Calculated properties

- glassy La<sub>2</sub>Hf<sub>2</sub>O<sub>7</sub>, reaction Hf-O + H2 → Hf-H + H-O of one molecule with one Hf-O bond, at one 1.98 Å bond chosen for a low-energy saddle point, where the Hf under attack has 6 O neighbours and the leaving O has 1 Hf and 2 La, its other bonds lying at 106° and 128° to this one: r²SCAN+rVV10 (remark: a learned potential made the glass; the energy may include a settling of the glass) ZPE correction to the energy of the reactant complex (relative to the isolated molecule and pristine glass) 0.17 eV
- glassy La<sub>2</sub>Si<sub>2</sub>O<sub>7</sub>, reaction Si-O + HBr → Si-Br + H-O of one molecule with one Si-O bond, attack on the Si of an SiO4 unit at one 1.66 Å bond chosen for a low saddle point, leaving O shared by 2 Si with a bridging angle of 123°: r²SCAN+rVV10 (remark: a learned potential made the glass; other bonds change too; the molecule is no longer intact at the start) ZPE correction to the energy of the reactant complex (relative to the isolated molecule and pristine glass) 0.12 eV